[r2SCAN+rVV10] film of AlSb(110) [F-43m] on TlBr(110) [Pm-3m]: interface separation energy = 0.40 J/m², closest atomic contact across the interface = 2.45 angstrom, interfacial dipole = 0.75 eV
[r²SCAN] Y₃Si₅/Si(110), with W segregated at the interface: interfacial energy σ = 1.02 J/m²
[r2SCAN+rVV10 with HSE06 band edges] Pd(111) on an antifluorite-type Li₂O(110) substrate: Φ_Bn = 4.15 eV
[r2SCAN+rVV10 with HSE06 band edges] Pm-3m CsCl(100) on P-4m2 InGaSb2(001) [zincblende (100)]: VBO (CsCl relative to InGaSb₂) = -4.34 eV, CBO (CsCl relative to InGaSb₂) = 2.13 eV
[r2SCAN+rVV10] film of LiAlGe(100) [F-43m] on BaCu₂O₂(001) [I4₁/amd]: interface separation energy = 1.88 J/m², closest atomic contact across the interface = 1.77 angstrom, interfacial dipole = 2.23 eV
[r2SCAN+rVV10] monolayer In2Se3-oct stacked on monolayer CdI₂: binding energy per unit area = 10.67 meV/Å^2, d_int = 3.665 angstrom, interfacial dipole = 0.099 eV
[r²SCAN] Au₂Ga/Cd₂SeTe(001): interfacial energy σ = 0.52 J/m²
[r2SCAN+rVV10] I-4 Cu2ZnSnS4(100) on Fm-3m BaO(100): interface separation energy = 0.64 J/m², closest atomic contact across the interface = 1.71 angstrom, interfacial dipole = 2.02 eV
[r2SCAN+rVV10 with HSE06 band edges] TiB₂(10-12) [P6/mmm] contact on NiO(100) [Fm-3m] (remark: this method failed a lab check: a barrier's change between two metals on one substrate): Φ_Bn = 2.33 eV, Φ_Bp = 2.30 eV
[r²SCAN] Ta2AlC on ZnO(000-1): interfacial energy σ = -3.72 J/m²
[r2SCAN+rVV10 with HSE06 band edges] P3121 Se(10-10) on C2/c Nb2O5(001): VBO (Se relative to Nb₂O₅) = 3.16 eV, CBO (Se relative to Nb₂O₅) = 0.63 eV
[HSE06 with spin–orbit coupling] Si0.25Ge0.75/Si on Si0.5Ge0.5(001): CBO (Si relative to Si₀.₂₅Ge₀.₇₅) = -0.582 eV, VBO (Si₀.₂₅Ge₀.₇₅ relative to Si) = 0.527 eV, calculated E_g(Si₀.₂₅Ge₀.₇₅) = 0.848 eV, calculated E_g(Si) = 0.793 eV
[r2SCAN+rVV10 with HSE06 band edges] LaZn(110) [Pm-3m] contact on Cs₂HgO₂(001) [I4/mmm] (remark: this method failed a lab check: a barrier's change between two metals on one substrate): Φ_Bn = 0.68 eV, Φ_Bp = 2.73 eV
[r2SCAN with hybrid band edges] a-Ta₀.₉Zr₀.₁O₂.₄₅/4H-SiC stack (remark: a learned potential made the glass): VBO (barrier for holes from 4H-SiC into Ta₀.₉Zr₀.₁O₂.₄₅) = 2.297 eV
[r2SCAN with hybrid band edges] amorphous Ga2Ti2O7 on monolayer WS2 (remark: a learned potential made the glass; this method failed its lab check): CBO (Ga₂Ti₂O₇ minus WS₂) = 0.601 eV, VBO (barrier for holes from WS₂ into Ga₂Ti₂O₇) = 2.67 eV
[r²SCAN] PtSi on Cd2SeTe(001): interfacial energy σ = 0.78 J/m²